Simulation summary

Formula & Symmetry & Case & Functional & Result & measured \\
\hline
Ta3ZrC4 & Pm-3m, #221 & - & RPBE & D(E) averaged from about 0.4 eV below to about 0.4 eV above EF 0.295 states/eV per atom & - \\
CrAs & Pnma & - & r²SCAN & D(E) averaged from about 0.4 eV below to about 0.4 eV above EF 0.445 states/eV per atom; electron spin polarization in an energy window around EF 39.82 %; largest atomic spin magnetic moment 2.824 Bohr magnetons & ordered moment = 1.7 μB (MnP type, for Cr) \\
AlZr2AsTe2 & P-4m2, #115 & gallium incorporated on the aluminum sublattice, on 1 of 4 sublattice sites & PBE & D(E) averaged from about 0.4 eV below to about 0.4 eV above EF 0.218 states/eV per atom & - \\
Al2Zr5C3 & R-3m, #166 & nitrogen incorporated on the carbon sublattice (site 1 of 2), on 1 of 9 sublattice sites & LDA & D(E) averaged from about 0.4 eV below to about 0.4 eV above EF 0.334 states/eV per atom & - \\